Simulation summary

Q: What does r2SCAN with HSE06 band edges give for the Pb vacancy (VPb) in ordered PbZr0.5Ti0.5O3 (R3m) (3a (0, 0, 0)) (remark: further charges may be stable)?
A: The (+2/-2) defect level above the top of the valence band is 0.44 eV and the (+2/-2) defect level below the bottom of the conduction band is 3.44 eV.

Task: estimate the r2SCAN+rVV10 with HSE06 band edges result for Zn on Tm's site in CsTmZnSe3 (Cmcm) (remark: 4f levels left out).
Answer: acceptor ionization energy (0/-1) 0.84 eV and (0/-1) defect level below the bottom of the conduction band 2.22 eV

Task: estimate the HSE06 result for a Cu self-interstitial (Cu_i) in P-phase MoCu2S4.
Answer: (+1/0) defect level above the top of the valence band 0.66 eV and donor ionization energy (+1/0) 1.17 eV

Task: estimate the DD-RSH-CAM result for interstitial Ag in AgAuCl4 (C2/c) (remark: further charges may be stable).
Answer: (+1/0) defect level above the top of the valence band 2.11 eV and donor ionization energy (+1/0) 0.79 eV

Task: estimate the HSE06 result for N at the Se position (NSe) in ordered Mg0.25Cd0.5Zn0.25Se (I-4).
Answer: (+1/-1) defect level above the top of the valence band 0.43 eV and (+1/-1) defect level below the bottom of the conduction band 1.80 eV

Task: estimate the r2SCAN+rVV10 with HSE06 band edges result for Cu on the Mg site (CuMg) in MgCu2SiTe4 (I-42m).
Answer: acceptor ionization energy (0/-1) 0.07 eV and (0/-1) defect level below the bottom of the conduction band 1.49 eV

Task: estimate the HSE06 result for Y at the Ca position (YCa) in CaF2 (Fm-3m) (remark: the host may rearrange around Y_Ca(-1)).
Answer: (+1/-1) defect level above the top of the valence band 8.80 eV and (+1/-1) defect level below the bottom of the conduction band 0.65 eV

Q: What does r2SCAN with HSE06 band edges give for Ga on Ti's site in MgAl2TiO6 (R3) (remark: further charges may be stable)?
A: The acceptor ionization energy (0/-1) is 1.50 eV and the (0/-1) defect level below the bottom of the conduction band is 3.74 eV.

Q: What does r2SCAN+rVV10 with HSE06 band edges give for Mn at the W position (MnW) in 2H-WSe2 (P6_3/mmc)?
A: The (+1/0) defect level above the top of the valence band is 0.20 eV, the donor ionization energy (+1/0) is 1.30 eV, the acceptor ionization energy (0/-1) is 0.92 eV, the (0/-1) defect level below the bottom of the conduction band is 0.59 eV, the (-1/-2) defect level above the top of the valence band is 1.39 eV and the (-1/-2) defect level below the bottom of the conduction band is 0.12 eV.

Task: estimate the HSE06 result for interstitial Se in Mg3TeSe2 (Cc).
Answer: (+2/+1) defect level above the top of the valence band 0.63 eV, (+2/+1) defect level below the bottom of the conduction band 2.61 eV, (+1/0) defect level above the top of the valence band 0.65 eV, donor ionization energy (+1/0) 2.60 eV, (0/-2) defect level above the top of the valence band 2.64 eV and (0/-2) defect level below the bottom of the conduction band 0.60 eV

Q: What does r2SCAN with HSE06 band edges give for C on O's site in LiPrO2 (P21/c) (site 4e at 0.41 0.24 0.98) (remark: further charges may be stable; 4f levels left out)?
A: The acceptor ionization energy (0/-1) is 2.79 eV, the (0/-1) defect level below the bottom of the conduction band is 2.17 eV, the (-1/-2) defect level above the top of the valence band is 3.51 eV and the (-1/-2) defect level below the bottom of the conduction band is 1.45 eV.

Task: estimate the r2SCAN with HSE06 band edges result for the Ge vacancy (VGe) in Ca2Ge7O16 (P-4b2) (Wyck. 2d, x/a = 0, y/b = 0.5, z/c = 0.5) (remark: further charges may be stable).
Answer: (-2/-4) defect level above the top of the valence band 3.89 eV and (-2/-4) defect level below the bottom of the conduction band 1.17 eV

Task: estimate the r2SCAN with HSE06 band edges result for a H interstitial defect (H_i) in Rh2ZnSe4 (Fd-3m) (remark: further charges may be stable).
Answer: (+1/-1) defect level above the top of the valence band 0.95 eV and (+1/-1) defect level below the bottom of the conduction band 0.38 eV

Task: estimate the HSE06 result for Y at the Ba position (YBa) in B1 BaS.
Answer: (+1/0) defect level above the top of the valence band 3.08 eV and donor ionization energy (+1/0) 0.04 eV

Q: What does HSE06 give for the S vacancy (VS) in Be2ZnS3 (Fdd2) (16b position, fractional coordinates 0.02, 0.42, 0.62)?
A: The (+2/0) defect level above the top of the valence band is 1.64 eV, the (+2/0) defect level below the bottom of the conduction band is 2.46 eV, the acceptor ionization energy (0/-1) is 3.86 eV, the (0/-1) defect level below the bottom of the conduction band is 0.24 eV, the (-1/-2) defect level above the top of the valence band is 3.94 eV and the (-1/-2) defect level below the bottom of the conduction band is 0.16 eV.

Task: estimate the r2SCAN result for a F interstitial defect (F_i) in 4H-SiC (P6_3mc).
Answer: (+1/-1) defect level above the top of the valence band 0.50 eV